Q: What does HSE06+D3(BJ) give for Sn3Pt2S8Se2 (P3m1, trigonal)?
A: The min. optical phonon freq. at Γ (imag. as negative) is 18.06 cm^-1.

Q: What does r2SCAN give for Na3Hg2In3Te8 (P-4, tetragonal)?
A: The min. optical phonon freq. at Γ (imag. as negative) is 11.07 cm^-1.

Task: estimate the PET-OMAD-S (machine-learned potential) result for Ti3Ir (Cmcm, orthorhombic).
Answer: min. optical phonon freq. at Γ (imag. as negative) 102.4 cm^-1

Task: estimate the PBEsol result for TiGeSi2O8 (Immm, orthorhombic) (-0.8% biaxial strain in the (001) plane).
Answer: min. optical phonon freq. at Γ (imag. as negative) 111.7 cm^-1, mean clamped-ion dielectric constant 4.776 and static refractive index n(0) averaged over directions 2.186

Q: What does PET-MAD-S 1.6 (machine-learned potential) give for LaZr2Ir2 (I4/mmm, tetragonal)?
A: The min. optical phonon freq. at Γ (imag. as negative) is 58.57 cm^-1.

Q: What does r²SCAN+D3(BJ) give for Zn2Ga2S5 (P-3m1, trigonal)?
A: The min. optical phonon freq. at Γ (imag. as negative) is -65.77 cm^-1.

Task: estimate the r²SCAN+D3(BJ)-ATM result for Ba3Lu2Se6 (I4/mmm, tetragonal).
Answer: min. optical phonon freq. at Γ (imag. as negative) 27.79 cm^-1, mean clamped-ion dielectric constant 5.377 and static refractive index n(0) averaged over directions 2.319

Q: What does r2SCAN give for NbIrCo (P63/mmc, hexagonal) (+1.2% uniaxial strain along [11-20])?
A: The min. optical phonon freq. at Γ (imag. as negative) is 102.6 cm^-1.

Q: What does PET-OMat-S (machine-learned potential) give for CaRu2P2 (I4/mmm, tetragonal)?
A: The min. optical phonon freq. at Γ (imag. as negative) is 154.0 cm^-1.

Q: What does PBEsol give for ZrNbAl4 (F-43m, cubic) (+1% biaxial strain in the (001) plane)?
A: The min. optical phonon freq. at Γ (imag. as negative) is 133.6 cm^-1.

Task: estimate the PET-OMat-S (machine-learned potential) result for EuAgSeF (P4/nmm, tetragonal).
Answer: min. optical phonon freq. at Γ (imag. as negative) 35.84 cm^-1

Q: What does r2SCAN give for Cu2CdSnSe3Te (Cm, monoclinic) (-1% biaxial strain in the (010) plane)?
A: The min. optical phonon freq. at Γ (imag. as negative) is 45.22 cm^-1.

Task: estimate the PBEsol result for TiMoPd (P4/nmm, tetragonal) (on the lattice of VMoPd).
Answer: min. optical phonon freq. at Γ (imag. as negative) 105.5 cm^-1

Q: What does HSE06 give for HfSiO4 (I41/amd)?
A: The min. optical phonon freq. at Γ (imag. as negative) is 151.0 cm^-1.

Q: What does PBEsol give for Cu7Si (Fm-3m, cubic) (+1% uniaxial strain along [110])?
A: The min. optical phonon freq. at Γ (imag. as negative) is 82.95 cm^-1.

Q: What does SevenNet-l3i5 (machine-learned potential) give for NiCuTe (F-43m)?
A: The min. optical phonon freq. at Γ (imag. as negative) is 99.82 cm^-1.